| Formula | Symmetry | Functional | Remark | Result |
|---|---|---|---|---|
| CsRbMnCl<sub>4</sub> | P2<sub>1</sub>/m | r²SCAN+U+rVV10 | - | formation energy from the elements -2.01 eV atom⁻¹ |
| TiV2B2 | P4/mbm | r2SCAN | - | density of states at the Fermi energy 0.65 per eV per atom |
| HfRhIrGa | I-4m2 | r2SCAN | metallic, and in good metals electrons carry most of the heat | Pugh's ductility index (B/G) 2.39; longitudinal acoustic velocity 4.85 km s⁻¹; transverse speed of sound 2.51 km s⁻¹; v<sub>m</sub> 2.81 km s⁻¹; T<sub>Debye</sub> 336 K; theoretical minimum κ<sub>L</sub> 0.89 W m-1 K-1 |
| C20H19NO4S | P1 | r²SCAN+rVV10 | - | electron band mass 5.10 m_e |